DFT-PBE gives M'-type TaYO₄(010) (16.6 Å film) an ionization energy of 7.53 eV. DFT-PBE predicts that GaAl₃Lu₄O₁₂ (R3) has an electron effective mass m* of 0.40 m₀. PBE+D3(BJ) gives a two-dimensional crystal of NbOBrI (C2) (2 layers) a cleavage energy Ecl of 0.27 J m⁻². DFT-PBEsol gives SiGe (R-3m) (under -1% of biaxial strain in the (0001) plane ({111} on the underlying cubic axes)) a unit cell dimension a of 3.893 Å and a lattice parameter c of 19.23 Å.